PBE+D3(BJ) predicts that LuCsC₂O₆ (C2/c) (at 10 GPa) has a CBM effective mass of 1.45 m₀.
PBE gives Sc₂GaLaO₆ (R3) (remark: doubtful) a CBM effective mass of 3.55 m₀.
AM05 predicts that ordered Ga₀.₂₅Sc₀.₇₅N (P-43m) has a CBM effective mass of 0.36 m₀.
rSCAN predicts that TiPbSr₂O₆ (P4mm) has a CBM effective mass of 0.31 m₀.